Calculated properties

Compound  Space group  System  Functional  Seebeck coefficient at 600 K (doping 1e+18 per cm³) [μV/K]  Seebeck coefficient at 600 K (doping 1e+19 per cm³) [μV/K]  Seebeck coefficient at 600 K (doping 1e+20 per cm³) [μV/K]  Seebeck coefficient at 600 K (doping 1e+21 per cm³) [μV/K]
HfZr2Ni3PdAs4  Pm  mobile holes (h⁺)  HSE06+SOC  4  5  8  20